Computed values

* K2SCl4 (I4/mmm): GGA-PBEsol (remark: doubtful) effective mass of electrons 0.79 m_e
* Mg3Cd3SeTe5 (P3m1): GGA-PBEsol effective mass of electrons 0.12 m_e
* InGa₃Al₄P₈ (R3m, rhombohedral): DFT-LDA effective mass of electrons 0.35 m_e
* Li₂Mg₂InGaO₆ (C2, monoclinic): SG4 effective mass of electrons 0.31 m_e